Computed values

With HSE06, we obtain for orthorhombic ReIr5 [Cmmm] ((001)-plane biaxial strain: -1.5%) a DOS near E_F (about ±0.2 eV) of 0.554 states/eV per atom, a strain energy E_s of 15.08 meV atom⁻¹ and a half-trace of the in-plane stress tensor (compression negative) of -11.82 GPa.
With mBEEF, we obtain for cubic LaYAuZn [F-43m] a DOS near E_F (about ±0.2 eV) of 0.614 states/eV per atom and an average electron speed at the Fermi level of 5.134 10⁵ m/s.
Calculations on rhombohedral Zr2VAl3 [R-3m] (ε_[0001] = +2.4%, uniaxial) with HSE06 yield a DOS near E_F (about ±0.2 eV) of 0.435 states/eV per atom, a degree of spin polarisation around E_F of 12.37 %, a largest local magnetic moment (spin contribution) of 2.077 μB, a strain energy E_s of 6.715 meV atom⁻¹ and a uniaxial stress (tension positive) of 4.835 GPa.
Calculations on tetragonal W2IrCo [P4/mmm] (at the lattice parameters of W2IrRh) with WC yield a DOS near E_F (about ±0.2 eV) of 0.655 states/eV per atom and an average electron speed at the Fermi level of 4.769 10⁵ m/s.
With LDA, we obtain for SnSi4Ge2C [Pm] (+1% biaxial strain in the (001) plane) a DOS near E_F (about ±0.2 eV) of 0.109 states/eV per atom, a strain energy E_s of 1.882 meV atom⁻¹ and a half-trace of the in-plane stress tensor (compression negative) of 1.791 GPa.
Calculations on Ti2Ta2C3 [C2/m] with r²SCAN yield a DOS near E_F (about ±0.2 eV) of 0.310 states/eV per atom.
Calculations on ZrSeTe [C2/m] (-1.6% uniaxial strain along [100]) with vdW-DF-cx yield a DOS near E_F (about ±0.2 eV) of 0.133 states/eV per atom.
Calculations on tetragonal MgPt2Sn [I4/mmm] with GGA-PBEsol yield a DOS near E_F (about ±0.2 eV) of 0.381 states/eV per atom and an average electron speed at the Fermi level of 9.091 10⁵ m/s.
Calculations on tetragonal ScHfP2 [P4/mmm] with r²SCAN yield a DOS near E_F (about ±0.2 eV) of 0.314 states/eV per atom, an average electron speed at the Fermi level of 7.791 10⁵ m/s, a Drude plasma energy ħω_p averaged over directions of 5.568 eV, a basal-plane Drude plasma energy ħω_p of 5.517 eV, an intraband plasma frequency ω_p (E ∥ c) of 5.668 eV and an orientation-averaged ρλ product of 13.64 10⁻¹⁶ Ω m².
Calculations on cubic RhLiCu4 [F-43m] with LAK yield a DOS near E_F (about ±0.2 eV) of 0.377 states/eV per atom.
With LDA, we obtain for ScRhPt2 [P4/mmm] (+1% uniaxial strain along [100]) a DOS near E_F (about ±0.2 eV) of 0.862 states/eV per atom and an average electron speed at the Fermi level of 4.141 10⁵ m/s.
With r2SCAN+SOC, we obtain for hexagonal LaTi3 [P-6m2] a DOS near E_F (about ±0.2 eV) of 1.096 states/eV per atom.